Simulation summary

Crystal & Space group & System & Method & Remark & Trapping energy E$_{trap}$ [eV] \\
\hline
BaTb$_{2}$S$_{4}$ & Pnma, No. 62 & self-trapped hole (STH) & r²SCAN+rVV10 & no self-trapped carrier was found & 0.00 \\
Hf2Pd2AlSb & I-42d & self-trapped hole & r2SCAN & no self-trapped carrier was found & 0.00 \\